{"formula": "Ca2P2Se6", "sg": "P21/c", "case": "at 300 K", "xc": "r²SCAN", "cubic-to-harmonic force ratio in percent at classical thermal displacements": 18, "four-phonon scattering as a percentage of all scattering of heat-carrying phonons": 13, "wave-like tunneling share of κL in percent": 19}
{"formula": "tetragonal Ba2CoNbO6", "sg": "I4/mmm", "case": "at 600 K", "xc": "r2SCAN+U", "cubic-to-harmonic force ratio in percent at classical thermal displacements": 22, "four-phonon scattering as a percentage of all scattering of heat-carrying phonons": 16, "wave-like tunneling share of κL in percent": 24}
{"formula": "rhombohedral strontium nitride bromide (Sr2NBr)", "sg": "R-3m", "case": "at 600 K", "xc": "r²SCAN", "cubic-to-harmonic force ratio in percent at classical thermal displacements": 24, "four-phonon scattering as a percentage of all scattering of heat-carrying phonons": 18, "wave-like tunneling share of κL in percent": 11}
{"formula": "Th3P4-type Th3As4", "case": "at 600 K", "xc": "r2SCAN+rVV10", "cubic-to-harmonic force ratio in percent at classical thermal displacements": 20, "four-phonon scattering as a percentage of all scattering of heat-carrying phonons": 7, "wave-like tunneling share of κL in percent": 8}
{"formula": "CdGa4Sb4S", "sg": "R3m", "case": "at 300 K", "xc": "r2SCAN+rVV10", "cubic-to-harmonic force ratio in percent at classical thermal displacements": 18, "four-phonon scattering as a percentage of all scattering of heat-carrying phonons": 17, "wave-like tunneling share of κL in percent": 1}
{"formula": "MgAs2O4", "sg": "P42/mbc", "case": "at 300 K", "xc": "r²SCAN", "cubic-to-harmonic force ratio in percent at classical thermal displacements": 15, "four-phonon scattering as a percentage of all scattering of heat-carrying phonons": 10, "wave-like tunneling share of κL in percent": 6}
{"formula": "trigonal BiAlTeO6", "sg": "P-31c", "case": "at 300 K", "xc": "r²SCAN", "cubic-to-harmonic force ratio in percent at classical thermal displacements": 12, "four-phonon scattering as a percentage of all scattering of heat-carrying phonons": 6, "wave-like tunneling share of κL in percent": 6}
{"formula": "Ba6TeSe3S2", "sg": "C2/m", "case": "at 600 K", "xc": "r2SCAN+rVV10", "cubic-to-harmonic force ratio in percent at classical thermal displacements": 27, "four-phonon scattering as a percentage of all scattering of heat-carrying phonons": 14, "wave-like tunneling share of κL in percent": 14}
{"formula": "NbBr4", "sg": "C2/m", "case": "at 300 K", "xc": "r2SCAN+rVV10", "cubic-to-harmonic force ratio in percent at classical thermal displacements": 18, "four-phonon scattering as a percentage of all scattering of heat-carrying phonons": 19, "wave-like tunneling share of κL in percent": 6}
{"formula": "monoclinic AgMgNiF6", "sg": "C2/c", "case": "at 300 K", "xc": "r2SCAN+U", "cubic-to-harmonic force ratio in percent at classical thermal displacements": 22, "four-phonon scattering as a percentage of all scattering of heat-carrying phonons": 7, "wave-like tunneling share of κL in percent": 11}
{"formula": "monoclinic Ba2FeScO5", "sg": "P21/m", "case": "at 300 K", "xc": "r2SCAN+U", "cubic-to-harmonic force ratio in percent at classical thermal displacements": 17, "four-phonon scattering as a percentage of all scattering of heat-carrying phonons": 9, "wave-like tunneling share of κL in percent": 17}
{"formula": "monoclinic Sr2MnTaO6", "sg": "P21/c", "case": "at 300 K", "xc": "r2SCAN+U", "cubic-to-harmonic force ratio in percent at classical thermal displacements": 14, "four-phonon scattering as a percentage of all scattering of heat-carrying phonons": 10, "wave-like tunneling share of κL in percent": 18}
{"formula": "orthorhombic Ba2Sc2O5", "sg": "Pbam", "case": "at 600 K", "xc": "r²SCAN", "cubic-to-harmonic force ratio in percent at classical thermal displacements": 22, "four-phonon scattering as a percentage of all scattering of heat-carrying phonons": 10, "wave-like tunneling share of κL in percent": 26}
{"formula": "triclinic BaCuP2O7", "sg": "P-1", "case": "at 600 K", "xc": "r²SCAN", "cubic-to-harmonic force ratio in percent at classical thermal displacements": 19, "four-phonon scattering as a percentage of all scattering of heat-carrying phonons": 27, "wave-like tunneling share of κL in percent": 33}
{"formula": "monoclinic AgTiTeO6", "sg": "C2/c", "case": "at 600 K", "xc": "r²SCAN", "cubic-to-harmonic force ratio in percent at classical thermal displacements": 21, "four-phonon scattering as a percentage of all scattering of heat-carrying phonons": 14, "wave-like tunneling share of κL in percent": 13}
{"formula": "CuMnHfS4", "sg": "Imma", "case": "at 600 K", "xc": "r²SCAN", "cubic-to-harmonic force ratio in percent at classical thermal displacements": 29, "four-phonon scattering as a percentage of all scattering of heat-carrying phonons": 19, "wave-like tunneling share of κL in percent": 15}